Formula; Functional; Remark; Surface reaction energy ΔE, each adsorbate in its own cell [eV]
the reaction MoO(OH)I2* → MoOI2* + OH* on Mo(321); r²SCAN+rVV10//rev-vdW-DF2; "this method puts whole depositions too far uphill; a bond is so stretched that an adsorbate may be little more than its pieces"; -0.72